{"formula": "Cu3VS3Te", "sg": "R3m", "case": "Bi substituting for Te, 1 in 4", "xc": "DFT (LDA)", "computed widest gap near the Fermi level [eV]": 0.535, "computed gap between filled and empty levels [eV]": 0.000}
{"formula": "Sc2RuZn2", "sg": "I4/mmm", "case": "(101) surface, 9.4 Å film", "xc": "DFT-HSE06", "remark": "doubtful", "density of states within about 0.2 eV of the Fermi level [states/eV per atom]": 0.233}